DFT results

## O out-diffusion at the Pt(111) surface, oxygen overlayer of 4.2 atoms/nm² (2 per cell), most loosely bound atom migrating from its most stable interstitial site in the top 2.15 Å to its most stable adsorption site, others left adsorbed
BEEF-vdW on rescaled rev-vdW-DF2 geometries results
remark: not checked against measurements
overall activation barrier E_a (not ZPE-corrected): 0.11 eV

## inward diffusion of B at the Al-terminated NiAl(100) surface, 1.5 B atoms/nm², from its most stable site on the surface to that up to 2.15 Å deep
BEEF-vdW on rescaled rev-vdW-DF2 geometries results
remark: not checked against measurements; the saddle leads to a state with a displaced host atom
overall activation barrier E_a (not ZPE-corrected): 2.27 eV

## α-cristobalite SiO2(101) with single silanols (one OH per surface Si) at 4.9 per nm², reaction O-H* + V(NEtMe)4 → O-V(NEtMe)3* + HNEtMe (first ligand exchange), 1.63 nm² simulation cell
RPBE//r²SCAN+rVV10 results
remark: r2SCAN+rVV10 missed its lab check on barriers; a barrierless path may exist; a higher saddle may lie on the way; other bonds change too; the saddle covers only a later part of the step
effective energy barrier including the desorption step (largest climb from any state to any later state): 0.76 eV

## inward diffusion of F at the Ru(10-10) surface, 1.4 F atoms/nm², from its most stable site up to 2.15 Å deep to that 2.15 to 4.3 Å deep
BEEF-vdW on rescaled rev-vdW-DF2 geometries results
remark: not checked against measurements; a host atom moved far off its site
overall activation barrier E_a (not ZPE-corrected): 2.38 eV

## five-coordinate site of α-AlF3(01-12), ligand transfer F* + AlCl(CH3)2 → Cl* + AlF(CH3)2, which hands Cl to a top Al atom (originally bonded to 5 F; already with 1 Cl in place of as many F), in-plane supercell area: 1.92 nm2
HSE06-D3(BJ)//r²SCAN+rVV10 results
remark: r2SCAN+rVV10 missed its lab check on barriers; a lower path may exist; a more strongly bound state lies off this path; other bonds change too; the ligand ends on another atom; the products lie above the transition state; the saddle covers only part of the step; the saddle may be that of another motion
overall activation barrier including product desorption (maximum energy increase from any state to a subsequent one): 2.05 eV

## outward diffusion of B at the Si-terminated MnP-type RhSi(011) surface, axes b < a < c, 1.3 B atoms/nm², from its most stable site up to 2.15 Å deep to that on the surface
rev-vdW-DF2 results
remark: not checked against measurements; metastable, as a structure with a displaced host atom lies lower
overall activation barrier E_a (not ZPE-corrected): 0.70 eV
ZPE correction to E_a: -0.01 eV
attempt frequency ν_0 (T = 300 °C): 6e+12 s⁻¹

## LaF3(0001) surface, ligand transfer F* + Al(CH3)3 → CH3* + AlF(CH3)2, which hands CH3 to a top La atom (originally bonded to 9 F; already with 1 CH3 in place of as many F), in-plane supercell area: 1.33 nm2
r²SCAN+rVV10 results
remark: this method missed its lab check on barriers; a higher saddle may lie on the way; a lower path may exist; the ligand ends on another atom
overall activation barrier including product desorption (maximum energy increase from any state to a subsequent one): 2.37 eV

## β-Si3N4(0001) terminated with 6.0 NH2 and 6.0 NH groups per nm², reaction N-H* + Hf(OMe)4 → N-Hf(OMe)3* + MeOH (first ligand exchange), 1.50 nm² simulation cell
rev-vdW-DF2//r²SCAN+rVV10 results
remark: r2SCAN+rVV10 missed its lab check on barriers; the path ends above the lowest product, and the step's own rise may be far lower
effective energy barrier including the desorption step (largest climb from any state to any later state): 1.20 eV